First-principles data

Within DFT-r2SCAN, NaBiPd₂F₈ (space group I422) is found to have a valence-band hole effective mass within the ab plane of 17 m₀ and a c-axis hole effective mass of 5.8 m₀.

Within r2SCAN+U, tetragonal Mg$_{30}$MnSnO$_{32}$ (space group #123) is found to have a valence-band hole effective mass within the ab plane of 21 m₀ and a c-axis hole effective mass of 0.79 m₀.

monoclinic VIBr (space group #11) was studied in r2SCAN+U+rVV10, where its effective mass of holes in the b direction equals 3.9 m₀.

MgCdSnF6 (space group P312) was studied in DFT-r2SCAN, where its valence-band hole effective mass within the ab plane equals 1.4 m₀ and its c-axis hole effective mass equals 1.4 m₀.

trigonal KLi$_{2}$LaSb$_{2}$ (space group #164) was studied in r2SCAN+rVV10, where its valence-band hole effective mass within the ab plane equals 0.71 m₀ and its c-axis hole effective mass equals 0.39 m₀.

Cs2TeSe4 (space group C2/m) was studied in r2SCAN+rVV10, where its hole effective mass at 4° from the c axis equals 0.54 m₀, its effective mass of holes in the b direction equals 1.1 m₀ and its hole effective mass m$_{h}$* at 4° from the (100) normal equals 2.3 m₀.

Within r2SCAN+rVV10, monoclinic Li$_{3}$DyEr$_{2}$Te$_{6}$ (space group #12) is found to have a hole effective mass m$_{h}$* normal to the (001) plane of 0.42 m₀, an effective mass of holes in the b direction of 0.72 m₀ and a m$_{h}$* along a of 0.73 m₀.

Na2NiCoF8 (space group Cmmm) was studied in r2SCAN+U, where its c-axis hole effective mass equals 4.1 m₀.